First-principles data

Formula, Symmetry, Case, Method, Remark, Result
elementary step CHC* + * → C2* + H* on tetragonal WSi2(112) with Si termination, -, -, rev-vdW-DF2, not checked against measurements, reaction energy (each species adsorbed separately) 1.04 eV
"Cu native-oxide surrogate, Cu2O(100) with 5.6 bridging OH per square nanometer", -, "reaction [C2H3O2]* + HfCl4 → Cl* + [C2H3O2]HfCl3* at a full inhibitor layer of acetic acid (bound by AcOH + OH* → C2H3O2* + H2O; 5.6 per nm²), less one molecule per cell,, 1.43 nm² supercell, gas pressure 10 Pa", transition-state theory on r²SCAN+rVV10, "not checked against measurements; the product can fall back, so it assumes a further step that takes 1 s; with estimated vibrations", "log10 of the net rate per site in s⁻¹, ignoring competing reactions (150 °C) -4.7; log10 of the net rate per site in s⁻¹, ignoring competing reactions (250 °C) -3.8; log10 of the net rate per site in s⁻¹, ignoring competing reactions (350 °C) -3.2"
amorphous oxide of Ga and Zn in the atomic ratio 5:1, -, "O atom (bonded to 1 Ga and 2 Zn; 3.93 Å from the defect) at an O vacancy holding two H (charge +2; as one H on metal and a hydroxyl; the missing O was bonded to 2 Ga and 2 Zn; nearest metals Ga at 1.8 Å, Zn at 2.2 Å, Ga at 2.3 Å, Zn at 2.5 Å and Ga at 3.2 Å)", r²SCAN, such values missed their lab check; a learned potential made the glass, quadrupole coupling C_Q of ¹⁷O 5.73 MHz; field-gradient asymmetry η 0.11
gas-phase reaction CoCl2(OMe2) → CoCl2 + Me2O, -, -, a collision-limit estimate on r²SCAN-D4//PBE0-D3(BJ), not checked against measurements, log10 of an upper bound on the high-pressure rate constant in s⁻¹ (200 °C) 8.4; log10 of an upper bound on the high-pressure rate constant in s⁻¹ (300 °C) 9.8; log10 of an upper bound on the high-pressure rate constant in s⁻¹ (400 °C) 10.8
Sn on W's site beside a vacancy of S in free-standing monolayer 2H-WS2, -, -, r²SCAN+rVV10+SOC, such values missed their lab check, transition level above valence band (+1/0) -0.12 eV; transition level below conduction band (+1/0) 1.83 eV; transition level relative to the vacuum level (+1/0) -5.85 eV; transition level above valence band (0/-1) 0.78 eV; transition level below conduction band (0/-1) 0.93 eV; transition level relative to the vacuum level (0/-1) -4.95 eV
gaseous GeF2(NH2)2, -, name: diaminodifluorogermane, ωB97X-D3(BJ), -, Hirshfeld charge on the Ge atom 0.62 e; Hirshfeld charge on each F atom -0.25 e; Hirshfeld charge on each amido ligand -0.06 e
"freestanding corundum-type Al2O3 (α phase, R-3c) nanosheet with (10-10) faces and a thickness of 12 cation layers", -, "indices for (a, b, c) = (4.8, 4.8, 13.0) Å, 2 NH3(ads) per 62 Å² on each side", r²SCAN+rVV10, not checked against measurements, "spacing between cation layers 1 and 2 (counted from the surface, mean of both faces) 1.335 Å; spacing between cation layers 2 and 3 (counted from the surface, mean of both faces) 1.418 Å; spacing between cation layers 3 and 4 (counted from the surface, mean of both faces) 1.358 Å; spacing between cation layers 4 and 5 (counted from the surface, mean of both faces) 1.375 Å; spacing between cation layers 5 and 6 (counted from the surface, mean of both faces) 1.369 Å; spacing between cation layers 6 and 7 (counted from the surface, mean of both faces) 1.374 Å"
electron-induced loss of a singly charged chlorine cation from gas-phase CClBrI2 leaving neutral CBrI2 and 2 free electrons, -, -, r²SCAN-D4//ωB97X-D3(BJ), -, thermochemical threshold energy at 0 K 15.67 eV
ZnO, -, "vacancy–fluorine defect pair (V_O–F_O), q = +1, point group Cs", RPBE at r²SCAN's lattice, -, mean distance from F to 3 Zn neighbours (for the defect's F) 2.150 Å
bare surface of amorphous InGaZnO4, -, "reaction AlCl3 → AlCl2* + Cl* (dissociative adsorption), slab area 1.16 nm² per cell", r²SCAN+rVV10, one patch of a glass that a learned potential made, length of the new Al-O bond in the product 1.80 Å; length of the new Cl-Zn bond in the product 2.28 Å
the reaction Mo((CH3)3CN)2Cl2* + Si(CH3)3* → Mo((CH3)3CN)2Cl* + SiCl(CH3)3* on Mo(110), -, -, optB88-vdW//rev-vdW-DF2, this method puts whole depositions too far uphill, reaction energy (each species adsorbed separately) 1.36 eV
RhAl, Pm-3m, slip along [001] on the (100) plane, LDA on r²SCAN geometries, not checked against measurements, unstable stacking fault energy (relaxed only along the normal) 1674 mJ/m²
lone aluminum atom on a free-standing one-layer InSe membrane with one missing Se atom in the top face, -, -, RPBE on r²SCAN+rVV10 geometries, the same calculation in r2SCAN+rVV10 missed its lab check; a lower state that displaces an atom of the sheet isn't counted, "binding energy (at its deepest site, against the free atom, positive if bound) 1.72 eV; energy relative to an adatom on the pristine sheet (at its deepest site) -0.82 eV"
α-quartz SiO2, -, "sulfur–arsenic defect pair (S_O–As_Si), in the q = -1 charge state", r²SCAN, such values missed their lab check; the frozen core may make Si's shifts 10 to 20% too large, initial-state Si 2p binding-energy shift from the perfect crystal (one atom 2.7 Å from the defect's centre) -0.92 eV; initial-state Si 2p binding-energy shift from the perfect crystal (one atom 3.1 Å from the defect's centre) -1.54 eV; initial-state Si 2p binding-energy shift from the perfect crystal (one atom 3.3 Å from the defect's centre) -1.01 eV; initial-state Si 2p binding-energy shift from the perfect crystal (one atom 3.7 Å from the defect's centre) -1.39 eV; initial-state Si 2p binding-energy shift from the perfect crystal (one atom 4.0 Å from the defect's centre) -0.73 eV
gas-phase DEA reaction B(CF3)Cl2 + e⁻ → B(CF3)Cl + Cl⁻, -, -, ωB97M-V//ωB97X-D3(BJ), not checked against measurements, thermochemical threshold energy at 0 K 1.74 eV
GaN(1-100) with an overlayer of Si3N4, -, N atom (bonded to 3 Si at 1.75 to 1.79 Å; 4.7 Å into the amorphous Si3N4 from the interface) in a stack, PBEsol ΔSCF on HSE06 geometries, atoms' shifts narrowly missed their lab check; one small model of the interface; includes this model's interface dipole, core-level N 1s binding-energy shift (relative to the mean line inside the GaN) -0.15 eV; initial-state part of the N 1s shift (relative to the mean line inside the GaN) -0.81 eV; final-state (screening) part of the N 1s shift (relative to the mean line inside the GaN) 0.66 eV